Simulation summary

Compound & Space group & Case & Theory & Result \\
\hline
C₆Ca₃Fe₂MgO₁₈ & P1̄, #2 & - & r2SCAN+U and HSE06 & frequency of the most intense IR-active phonon 1427 cm^-1; maximum IR mode intensity 8537 km/mol; total intensity of the IR-active modes 23063 km/mol; highest polar LO phonon frequency 1586 cm^-1 \\
AsCuGa₂S₂ & I4̄m2, #119 & at a temperature of 600 K & DFT (r2SCAN) & frequency at 50% cumulative lattice thermal conductivity for 100 nm grains 56 cm^-1; frequency at 90% cumulative lattice thermal conductivity for 100 nm grains 123 cm^-1 \\
Ba₃O₄Sn & Pmn2₁, #31 & holes & HSE06+SOC & S (900 K, doping 1e+18 cm⁻³) 682 μV/K; S (900 K, doping 1e+19 cm⁻³) 484 μV/K; S (900 K, doping 1e+20 cm⁻³) 290 μV/K; S (900 K, doping 1e+21 cm⁻³) 121 μV/K \\
AgCs₂F₆Pb & Fm3̄m, #225 & - & DFT (r2SCAN) & F_vib including zero-point energy at 50 K 24 meV per atom; F_vib including zero-point energy at 100 K 18 meV per atom; F_vib including zero-point energy at 200 K -8 meV per atom; F_vib including zero-point energy at 298 K -45 meV per atom; F_vib including zero-point energy at 600 K -203 meV per atom; F_vib including zero-point energy at 1000 K -471 meV per atom \\